Simulation summary

YbIn2 [P63/mmc] by DFT-r2SCAN => absorption cross section per unit volume of a small sphere in water from 400 to 700 nm 9.9 μm²/μm³, absorption cross section per unit volume of a small sphere in water from 700 to 1350 nm 3.4 μm²/μm³
ordered Sr0.2Ca0.8Sn3 [P4/mmm] by DFT-r2SCAN => absorption cross section per unit volume of a small sphere in water from 400 to 700 nm 8.9 μm²/μm³, absorption cross section per unit volume of a small sphere in water from 700 to 1350 nm 1.7 μm²/μm³
Ca3RhIn3Ge2 [P-62m] by DFT-r2SCAN => absorption cross section per unit volume of a small sphere in water from 400 to 700 nm 16 μm²/μm³, absorption cross section per unit volume of a small sphere in water from 700 to 1350 nm 5.5 μm²/μm³
Y3Ag3Zn8 [Immm] by DFT-r2SCAN => absorption cross section per unit volume of a small sphere in water from 400 to 700 nm 24 μm²/μm³, absorption cross section per unit volume of a small sphere in water from 700 to 1350 nm 3.7 μm²/μm³
YZrNi2P2 [P63/mmc] by DFT-r2SCAN => absorption cross section per unit volume of a small sphere in water from 400 to 700 nm 14 μm²/μm³, absorption cross section per unit volume of a small sphere in water from 700 to 1350 nm 6.1 μm²/μm³
YSe2 [P4/nmm] by DFT-r2SCAN => absorption cross section per unit volume of a small sphere in water from 400 to 700 nm 23 μm²/μm³, absorption cross section per unit volume of a small sphere in water from 700 to 1350 nm 4.6 μm²/μm³
La2PdSi3 [P6/mmm] by DFT-r2SCAN => absorption cross section per unit volume of a small sphere in water from 400 to 700 nm 13 μm²/μm³, absorption cross section per unit volume of a small sphere in water from 700 to 1350 nm 5.3 μm²/μm³
Sc5Mg2Rh2Cu [P4/mbm] by DFT-r2SCAN => absorption cross section per unit volume of a small sphere in water from 400 to 700 nm 21 μm²/μm³, absorption cross section per unit volume of a small sphere in water from 700 to 1350 nm 6.0 μm²/μm³
ScNbSnC [P-6m2] by DFT-r2SCAN => absorption cross section per unit volume of a small sphere in water from 400 to 700 nm 15 μm²/μm³, absorption cross section per unit volume of a small sphere in water from 700 to 1350 nm 4.9 μm²/μm³
LaSc2MgPt2 [P-3m1] by DFT-r2SCAN => absorption cross section per unit volume of a small sphere in water from 400 to 700 nm 22 μm²/μm³, absorption cross section per unit volume of a small sphere in water from 700 to 1350 nm 6.2 μm²/μm³
Pt2NiGe [Fmmm] by DFT-r2SCAN => absorption cross section per unit volume of a small sphere in water from 400 to 700 nm 11 μm²/μm³, absorption cross section per unit volume of a small sphere in water from 700 to 1350 nm 2.9 μm²/μm³
Ba2Pd2Ag [Immm] by DFT-r2SCAN => absorption cross section per unit volume of a small sphere in water from 400 to 700 nm 20 μm²/μm³, absorption cross section per unit volume of a small sphere in water from 700 to 1350 nm 7.8 μm²/μm³